Simulation summary

PET-OMat-S (machine-learned potential) run on CdHfN2 in R-3m, no. 166, ε_biax = +1.6% in the (0001) plane finished: elastic strain energy = 8.188 meV per atom, average in-plane stress (σxx + σyy)/2 (tensile > 0) = 6.217 GPa
r2SCAN run on AgCuF6 in R-3 finished: heat of formation = -1.41 eV atom⁻¹
r2SCAN run on SnSi7 in R3m, no. 160 (remark: doubtful: the gap is so narrow that the bands may be crossed or inverted) finished: calculated band gap = 0.12 eV
r2SCAN run on Ir2Si in Fm-3m, no. 225 finished: bulk elastic modulus = 276 GPa